* HfZrSiGe (Pmma), on the lattice of HfTiSiGe: MACE-MPA-0 (machine-learned potential) bulk modulus 188 GPa
* CoMg3O4 (Pm): rigid-ion Morse (force field) bulk modulus 117 GPa
* cubic K2Te (Fm-3m, #225): PET-OMat-S (machine-learned potential) bulk modulus 13 GPa
* wurtzite CdS: revPBE+D3(BJ) bulk modulus 58 GPa; vs lab value: bulk modulus = 62 GPa (wurtzite, 298 K)